First-principles data

| Compound | Space group | System | Functional | Remark | Result |
|---|---|---|---|---|---|
| 4H-SiC | P63mc | Mg on Si's site next to vanadium (V, which isn't a vacancy) on Si's site, 4H polytype, charge -2, C1 symmetry, local vibrational mode: the 2nd highest of 4, mostly of atoms other than the defect's Mg, in a phonon gap | HSE06 at r2SCAN's lattice | its lab check passed, but had no case like this | harmonic vibrational wavenumber 703 cm-1 |
| hydroxylated monoclinic ZrO2(001), with 7.5 bridging OH per nm² | - | reaction O-AlMeCl* + H2O → O-AlCl(OH)* + CH4 (co-reactant's ligand exchange; following O-H* + AlMe2Cl → O-AlMeCl* + CH4; the grafted Al is bonded to two O and one OH of the surface), simulation box cross-sectional area: 1.07 nm2 | rev-vdW-DF2//r2SCAN+rVV10 | not checked against measurements | ΔE_ads of the pre-reaction complex (negative when bound) -0.91 eV; overall reaction energy ΔE (isolated reactants → isolated products) -1.51 eV; reaction energy from separated reactants to separated products at the most favorable site found -1.84 eV; reaction energy from isolated reactants to adsorbed products (before desorption) -1.73 eV; ΔE_des (gaseous product) 0.22 eV |
| amorphous In-Ga-Zn oxide (In:Ga:Zn = 1:2:1) | - | Ga atom (bonded to 5 O; 3.97 Å from the defect) at an O vacancy (charge +2; the missing O was bonded to 2 In and 1 Ga; nearest metals Ga at 2.4 Å, In at 2.4 Å, In at 2.4 Å, Zn at 3.0 Å and In at 3.6 Å) | DFT (r2SCAN) | such values missed their lab check; a learned potential made the glass | C_Q (e²qQ/h) of ⁷¹Ga -19.6 MHz; EFG asymmetry parameter η 0.30 |
| amorphous oxide of In and Ga in the atomic ratio 1:5 | - | O atom (bonded to 3 Ga; 2.96 Å from the defect) at interstitial H (charge -1; as a hydroxyl; nearest metals Ga at 2.6 Å, In at 2.7 Å, Ga at 2.8 Å, Ga at 3.1 Å and Ga at 3.2 Å) | DFT (r2SCAN) | not checked against measurements; a learned potential made the glass; metals trap two of the electrons, and in HSE06 such forms are almost never as stable as charge +1; includes a lasting rearrangement of the glass; without the cell's charged background, about 0.2 eV higher per unit of positive charge; with the core hole its sign may differ | initial-state O 1s binding energy relative to the average for oxygen in the defect-free film -0.17 eV; initial-state chemical shift of the O 1s XPS binding energy from the same atom's defect-free value -0.35 eV |
| AlN | - | defect pair of a vacancy on the Al sublattice and Sc substituting for Al, charge 0, spin 3/2, about Cs symmetry, nucleus: Sc with 4 N at 2.00 to 2.11 Å, part of the defect, 4.44 Å from the atom with the most spin | hybrid DFT (HSE06) | transition-metal guests' couplings missed their lab check | isotropic ⁴⁵Sc hyperfine coupling constant A_iso -3.81 MHz; b(⁴⁵Sc) (where A_∥ = a + 2b) 0.96 MHz |
| perovskite SrZrO3:Mg,La (1 Mg_Zr + 2 La_Sr per 8 f.u.) | - | most favorable arrangement found, cell and ions relaxed, space group P1, referred to pseudo-cubic axes a ≤ b ≤ c | r2SCAN+rVV10 | not checked against measurements | lattice constant a 4.081 Å; lattice constant b 4.086 Å; lattice parameter c 4.087 Å; V per formula unit 68.16 Å3; average bond angle at the anions bridging octahedra 153.9 degrees; maximum deviation from 90° of the angles between lattice vectors 0.6 degrees |
| initially bare Ag(111), after adsorbing 6.9 H per nm² | - | reaction H(g) → H(surface), 0.86 nm² cell | r2SCAN+rVV10 | this method missed its lab check | mean reaction energy between zero coverage and this coverage -2.26 eV |
| amorphous Ga2O3 | - | Ga atom (bonded to 4 O; to 5 O without the defect; 3.76 Å from the defect) at an O vacancy (charge +2; the missing O was bonded to 3 Ga; nearest metals Ga at 1.9 Å, Ga at 1.9 Å, Ga at 2.0 Å, Ga at 3.1 Å and Ga at 3.2 Å) | DFT (r2SCAN) | not checked against measurements; a learned potential made the glass; without the cell's charged background, about 0.2 eV higher per unit of positive charge; with the core hole its sign may differ | initial-state Ga 1s binding energy relative to the average for gallium in the defect-free film -0.01 eV; initial-state chemical shift of the Ga 1s XPS binding energy from the same atom's defect-free value 0.12 eV |
| polar orthorhombic (Pca21) HfO2 with Ca on 6.25% of the cation sites and Nb on 12.5% of the cation sites | - | stress-free, one quasi-random Hf26Nb4Ca2O64 cell | r2SCAN+rVV10 | - | mean Bader net atomic charge on niobium 2.88 e; mean Bader net atomic charge on hafnium 2.73 e; mean Bader net atomic charge on calcium 1.58 e; mean Bader net atomic charge on oxygen -1.34 e |
| the reaction Ti(N(CH3)2)3Cp(g) + 2 SiH3Cl(g) → TiSi(s) + 3 CH3NCH2(g) + SiCl2(g) + 5/2 C2H4(g) + 2 H2(g) | - | - | ωB97M(2) with measured sublimation enthalpies and rev-vdW-DF2's formation energy of the solid | the same calculation in ωB97M-V missed its lab check | ΔH_r at 298 K 5.10 eV |
| CdTe | - | Na substituting for Cd | r2SCAN+rVV10 with HSE06 band edges | a further charge may be stable; this method missed its lab check | most positive thermodynamically stable charge state 0.00 e; lowest stable defect charge state -1 e |
| ligand redistribution RuH2Cl2(g) + SiH4(g) → RuH3Cl(g) + SiH3Cl(g) | - | - | CCSD(T)//ωB97X-D3(BJ) | not checked against measurements; DFT didn't confirm the whole path; its basis overbinds saddles with such heavy atoms, so the barrier is probably too low | enthalpy of the singlet transition state for step 2 of 2 relative to the separated reactants at 298 K 11.5 kJ mol⁻¹ |
| hexafluorobutadiene adsorbed on aminated monoclinic HfO2(001), with 3.8 bridging NH2 and 3.8 bridging OH per nm² | - | intact molecule, surface coverage 0.95 nm^-2 | r2SCAN+rVV10 | not checked against measurements; the surface is metastable, as it has a lower form; at best metastable, as a reacted form is lower in r2SCAN+rVV10 | E_ads (negative for stable adsorption) -0.60 eV |
| Mo | Im-3m, #229 | ordered alloy with Ni substituting for 1 of 16 Mo atoms, Mo15Ni (Pm-3m), neutral cell, [100] uniaxial tension with lateral and shear stresses relaxed | DFT (r2SCAN) | - | transverse strain perpendicular to the loading direction and to [010] at 1% tensile strain -0.3 %; transverse strain perpendicular to the loading direction and to [010] at 2.5% tensile strain -0.7 %; transverse strain perpendicular to the loading direction and to [010] at 5% tensile strain -1.4 %; transverse strain perpendicular to the loading direction and to [010] at 7.5% tensile strain -2.1 %; transverse strain perpendicular to the loading direction and to [010] at 10% tensile strain -2.8 %; transverse strain perpendicular to the loading direction and to [010] at 11.2% tensile strain -3.2 % |
| GaSb | - | O substituting for Sb, defect charge -1, O in a relaxed off-site position, scattering by free carriers excluded, 1e20 defects per cm³ | PBEsol (partly with r2SCAN force constants) + T-matrix and Boltzmann transport | the same calculation in r2SCAN missed its lab check on dopants that give free carriers; the defect's scattering is probably a little low; from a small supercell, whose images affect the defect strongly; the host's gap nearly or wholly closes in this functional; sensitive to a small gap between the defect's levels | phonon thermal conductivity at 300 K with defect-induced force-constant changes but no mass difference 9.22 W m-1 K-1 |
| a layer of atomic N on the Co/Si-terminated CoSi(100) surface | - | 10.3 N atoms/nm² | r2SCAN+rVV10 on rescaled rev-vdW-DF2 geometries | the same calculation in rev-vdW-DF2 missed its lab check on pure metals; the slab may have a lower magnetic state; the clean slab may be magnetic; metastable, as a structure with another adatom moved lies over 1 eV lower | E_ads per N atom vs. gas-phase NH3 − (3/2) H2, negative when exothermic 1.17 eV |
| ZnO | - | Al substituting for Zn, charge +1, C3v symmetry, local vibrational mode: the 2nd highest of 5, mainly a stretch of O-Al | DFT (r2SCAN) | - | KE(O)/KE(mode) for O at 1.79 Å from defect Al (maximum over 4 such atoms) 0.40; fraction of the mode's kinetic energy localized on the defect's Al atom 0.38; fraction of the mode's kinetic energy on an O atom 1.79 Å from the defect's Al (2nd largest fraction among 4 such atoms) 0.06; KE(O)/KE(mode) for O at 1.79 Å from defect Al (3rd highest ratio of 4 such atoms) 0.05; weight in the mode's kinetic energy distribution (KED) of a single O at 1.79 Å from the defect Al, 4th highest of 4 such atoms 0.05; angle between the c axis and the displacement of the defect Al atom 1 degrees |
| reaction SiF4(g) + Si2Cl6(g) → SiCl3SiF3(g) + SiCl3F(g) | - | - | ωB97X-D3(BJ) | - | length of the reacting Si–F bond in the first reactant 1.57 Å; MBO of the reacting Si–F bond in reactant 1 1.20; atomic charge of Si in the first reactant from Hirshfeld population analysis 0.69 e; reacting Si–Si bond distance in reactant 2 2.31 Å; Mayer bond order for the Si-Si bond of the second reactant that undergoes reaction 0.90; reaction-site Si charge in the second reactant from Hirshfeld population analysis 0.24 e |
| amorphous oxide of In and Ga in the atomic ratio 1:2 | - | Ga atom (with a share of the trapped electrons; neighbours O at 1.85, 1.90 and 1.96 Å; nearest metal In at 2.70 Å; 1.51 Å from the defect) at an O vacancy (charge 0; the missing O was bonded to 1 In and 2 Ga; nearest metals Ga at 1.5 Å, In at 1.9 Å, Ga at 2.4 Å, In at 3.2 Å and Ga at 3.6 Å) | LAK on r2SCAN geometries | such values missed their lab check; a learned potential made the glass; the sign means little, as η is near 1 | C_Q (e²qQ/h) of ⁷¹Ga 16.1 MHz; EFG asymmetry parameter η 0.96 |
| a shorted capacitor of polar (Pca21) HfO2 (001) between Mo(110) electrodes | - | 8 cation planes thick, bcc Mo strained to fit the film, abrupt single-domain model, polarization counted from cubic fluorite, with 1/2 O removed for each outermost cation at its top interface, polarized toward the top interface | r2SCAN+rVV10 | not checked against measurements | out-of-plane polarization at the film center normalized to the bulk value 88 % |
| H/Ge(001)-(2×1) | - | reaction SnH4(g) + H* → SnH3* + H2(g) (exchange with a surface group; the two bonds swap partners) at a surface Ge atom, slab model with a 2.56 nm² lateral cell | RPBE//r2SCAN+rVV10 | not checked against measurements | adsorption energy of the reactant before it reacts (negative values mean binding) 0.21 eV; reaction energy ΔE, separated reactants → separated products -0.42 eV; reaction energy from separated reactants to adsorbed products, before desorption -0.43 eV; energy required to desorb the gaseous product 0.01 eV |
| hexagonal Ta2AlC | P6_3/mmc, #194 | Nb interstitial defect | DFT (r2SCAN) | not checked against measurements; it pushes an atom of Al off its site | solution energy of Nb relative to bulk Nb 2.71 eV |
| pseudomorphic Al0.25Ga0.75N on GaN(0001) | - | Ga atom (bonded to 3 N at 1.96 to 2.06 Å and 1 Ga at 2.76 Å; 2.3 Å from the defect's centre; 0.9 Å into the GaN from the interface at the Ga face (0001) of GaN) at an N vacancy with added F (charge 0; 2.2 Å into the GaN from the interface at the Ga face (0001) of GaN) in a stack | r2SCAN ΔSCF on HSE06 geometries | atoms' shifts narrowly missed their lab check; one small model of the interface; the alloy is an ordered stand-in | Ga 2p chemical shift relative to the same atom in the absence of the defect -0.33 eV |
| hexagonal Re | P6_3/mmc, #194 | substitutional Rh | optB86b-vdW on r2SCAN geometries | not checked against measurements | solution energy of Rh relative to bulk Rh -0.49 eV |
| reaction Si3H8* → SiH3SiHSiH3* + H* on Si-terminated CoSi2(111) precovered with 1.3 iPr-amd per nm² | - | 1.49 nm² cell, iPr-amd: N,N'-diisopropylacetamidinate | optB88-vdW//rev-vdW-DF2 | the same calculation in rev-vdW-DF2 missed its lab check on clean surfaces' barriers; an adsorbed state may be short-lived | transition-state energy relative to the separately adsorbed products 1.46 eV |
| Si(100)-(2×1)-H phase with all dimers doubly occupied as H–Si–Si–H | - | band of the twist of CH2 bonded to C and Si (mixed with the rock of CH3 bonded to C; the higher in wavenumber of 2 such; one mode per cell) at the reacting site after the step Si-H* + Si(nPr)Cl3 → Si-Si(nPr)Cl2* + HCl, computational cell 1.2 nm² in area | DFT-PBEsol | not checked against measurements; the product may have lower forms | IR intensity per cell from the dynamic dipole normal to the surface 0.8 km/mol |
| cubic C | Fd-3m, #227 | substitutional In, q = -1 | PBEsol (partly with r2SCAN force constants) + T-matrix | not checked against measurements; from a small supercell, whose images affect the defect strongly | lowest resonance frequency in phonon scattering from the phase shifts, including broad resonances 6.1 THz |
| aqueous Hf(OH)2F-OHf(OH)3 + H3PO4 reaction (Hf–O cleavage, HfO2 cluster model) | - | 1 M etchant, 3 more waters treated explicitly, bond from the metal to the incoming group forms first | B3LYP-D4/C-PCM | this method missed its lab check; the metal has fewer neighbors than in many solids, so may react far more easily than its film; the metal may hold too few waters; ωB97M-V's barriers on metals are below measured ones; forms with a further bridge, which can be much lower, were left out | free energy difference at 25 °C between the two points that fix the ωB97M-V barrier (upper minus lower) 36.3 kJ mol⁻¹ |
| uncovered (110) face of tungsten | - | N atom (bonded to 2 N, and to W of the surface) of intact adsorbed benzotriazole, at a coverage of 0.88/nm² | PBEsol ΔSCF on r2SCAN+rVV10 geometries | its lab check passed, but had no case like this | E_B(N 1s) (E_F = 0, calibrated to one experimental line) 399.31 eV |
| zinc-blende BN | - | vanadium substituting for B, overall spin moment 1 μB when the defect charge is +1, 2 μB when it is 0 | HISS | such barriers missed their lab check, and real ones can be far lower | classical activation energy for hole capture at charge 0, from the CC diagram 1.19 eV; Marcus hole-capture barrier, q = 0 0.97 eV |
| CuAu-I ordered InGaAs2 | P-4m2 | Ag on Ga's site, In and Ga in alternate (001) planes (the real alloy is mostly random), charge -2, atom: In with 4 As at 2.58 to 2.64 Å, 4.2 Å from the defect | HSE06 ΔSCF on r2SCAN geometries | such values missed their lab check, which had only other elements; one k-point can split like atoms by about 0.3 eV | ΔBE(In 3d) vs. defect-free bulk -0.52 eV |
| the reaction Al(acac)I2* → AlI2* + acac* on Al/Cu-terminated η2-CuAl(001) (axes b < c < a) | - | acac: acetylacetonate | harmonic transition-state theory on optB88-vdW//rev-vdW-DF2 | the same calculation in rev-vdW-DF2 missed its lab check on barriers | log10 of the forward rate constant in s⁻¹ at 200 °C 6.1; log10 of the forward rate constant in s⁻¹ at 300 °C 7.8; log10 of the forward rate constant in s⁻¹ at 400 °C 8.9; log10 k_b (s⁻¹ per site, unit coverages) at 300 °C 10.2; log10 of the fraction of gas-phase collisions with the surface that lead to reaction at 300 °C 0.0 |